Calculated properties

| formula | symmetry | case | method | total magnetic moment per cell [μ_B] | maximum local spin moment [μ_B] |
|---|---|---|---|---|---|
| tetragonal ZnGaAlS4 | I-4 | Bi-for-Zn substitution, site fraction 1/5 | PBEsol+D3(BJ) | 1 | 0.211 |